With HSE06, we obtain for hydrogen interstitial close to the amorphous HfO2/amorphous SiO2 interface (0.5 Å from interface 2 in a-SiO2, bonded to 1 O for q = +1 and to 1 Si for q = -1) (remark: one site in one model; shallow levels aren't counted) a stable defect charge at EF − EV = 0, with EV that of a-HfO2 of 1 e and a stable charge state at the CBM of amorphous HfO2 of -1 e.